Calculated properties

According to HSE06, Nb substituting for Ti in Ti3Se4 (P63/m) (1 in 12) (remark: doubtful: the average over energy may be far from the value at the Fermi level itself, and can even change the other way) has a density of electronic states g(E) within roughly 0.4 eV on either side of the Fermi level of 0.378 states/eV per atom. At the HSE12s level, a (10-10) slab of trigonal SrLa2 (#164) (film 9.8 angstroms in thickness) shows an electron work function of 2.80 eV. At the v2-sregTM level, tetragonal Ti2NbAl9 (#139) shows a density of electronic states g(E) within roughly 0.4 eV on either side of the Fermi level of 0.356 states/eV per atom. At the r2SCAN level, a substitutional Sr impurity at the Ca site (Sr_Ca) in tetragonal CaCrMnP2 (#119) (on 1 of 5 sublattice sites) shows a density of electronic states g(E) within roughly 0.4 eV on either side of the Fermi level of 0.467 states/eV per atom, a spin polarization P close to the Fermi level of -24.35 %, a total spin magnetic moment of the cell of 18.56 μ_B and a highest spin moment of any atom of 2.179 μ_B. At the HSE06 level, a (001) slab of orthorhombic TiNb2Ru6Al3 (#71) (film 6.5 angstroms in thickness) shows a calculated band gap Eg of 0.00 eV. According to SevenNet-0+D3(BJ) (machine-learned potential), monoclinic BaCa3La2Nb2O12 (#6) has an E_f of -3.07 eV per atom. At the PBEsol level, monoclinic Rb2ScSbTe4 (#10) shows a cell volume per atom of 34.7 Å³/atom. At the HSE06 level, a (100) thin film of LaRhPdSbAs (thickness t ≈ 9 Å (ordered-cell indices), Cu substitution at the outermost Rh sites) shows a calculated band gap Eg of 0.00 eV. According to r2SCAN, a substitutional Se impurity at the P site (Se_P) in tetragonal SrMgPd5P2 (#123) (on 1 of 8 sublattice sites) has a density of electronic states g(E) within roughly 0.4 eV on either side of the Fermi level of 0.336 states/eV per atom. At the PBEsol level, a neutral Pt vacancy (site 2 of 3) in Ca2MgPt4Ge3 (C222) (30-atom cell, from the pure elements) shows a formation enthalpy of 1.29 eV. At the r2SCAN+rVV10 level, a neutral vacant Zr site (Va_Zr) (site 2 of 3) in monoclinic YZr5N6 (#12) (36-atom supercell, elemental reference states) (remark: doubtful: it includes the strain energy of another functional's geometry) shows a formation enthalpy of 3.08 eV. According to r2SCAN, neutral antisite Mg on the Ca sublattice (Mg_Ca) in orthorhombic CaMgCu (#57) (24 atoms per supercell) has a mean outward displacement of first-shell atoms from the defect site of -0.050 angstrom and a maximum displacement of a host atom from its unrelaxed position of 0.152 angstrom.